{"formula": "YRhNiB2C", "sg": "I-4m2", "xc": "DFT-HSE06", "computed band gap [eV]": 0.0}
{"formula": "AgGa4AlSe8", "sg": "P-42m", "xc": "DFT-r2SCAN", "computed band gap [eV]": 0.9}